Simulation summary

Within HSE06+D3, silver indium gallium telluride (Ag2InGaTe4) (space group I-4, No. 82) is found to have a net magnetic moment of 0.00 μB per atom.
yttrium iron silicide (YFeSi) (space group P4/nmm, No. 129) was studied in r2SCAN+rVV10, where its bulk modulus equals 97 GPa.
AgScSe2 (space group P212121) was studied in hybrid DFT (HSE06), where its computed band gap equals 1.60 eV.
The (13-3) surface of Mg3SeS2 (space group Cc) was studied in r2SCAN+rVV10, where its surface energy equals 0.72 J/m².
Within DFT (r2SCAN), uranium tungsten silicide (UWSi) (space group Pnma, No. 62) is found to have a net magnetic moment of 0.54 μB per atom.
Within hybrid DFT (HSE06), barium chromium oxide (BaCr2O4) (space group Pmmn, No. 59) is found to have a largest atomic moment of 2.44 μB, a magnetisation of 0.00 T and a lead of parallel spins over the best other order of -26 meV per magnetic atom.
hafnium oxide (HfO2) (space group Pbcn, No. 60) was studied in DFT (r2SCAN), where its depth of the self-trapped hole's level equals 1.93 eV, its hole self-trapping energy equals 0.71 eV and its depth of the level of a hole self-trapped on O equals 1.93 eV.
Within HSEsol, Ag32Zr8Se31S (space group Cm, No. 8) is found to have a density of 6.10 g/cm³ and an energy above competing phases of 23 meV/atom.
Within RPBE, TiW3 intermetallic (space group Immm, No. 71) (remark: +0.91 eV on another face) is found to have an adsorption energy of H less that of OH by RPBE of 0.50 eV.
Within DFT (r2SCAN), the (21-30) face of Tc3Pd intermetallic (space group P63/mmc, No. 194) is found to have a work function of 4.50 eV.
copper mercury gallium selenide (CuHg2GaSe4) (space group I-42m, No. 121) was studied in hybrid DFT (HSE06), where its formation energy equals -0.46 eV per atom.
Within DFT (r2SCAN), Cu at an interstitial site (Cu_i) in LaPd2Pt3 intermetallic (space group P6/mmm, No. 191) (remark: with one Pd atom pushed out of its site, with the framework broken) is found to have a binding energy of one added Cu atom of -0.48 eV.